First-principles data

Calculations on the Co5Zr4Sc (101) surface (P4/mmm) (slab thickness = 9.2 Å) with PBEsol yield a surface energy σ of 2.3 J/m^2.
With MS1, we obtain for a freestanding sheet of TiSe2 (P-3c1) (layer count 1) an ionization potential of 5.4 eV.
With HSE06, we obtain for a Cl-on-N substitution in antiperovskite Co4N (1/8 substitution) a max. atomic spin moment ms of 2.255 μB.
Calculations on the (11-20) surface of HgZn3S4 (P3m1) (3.9 Å film) with r2SCAN yield a surface energy σ of 0.3 J/m^2.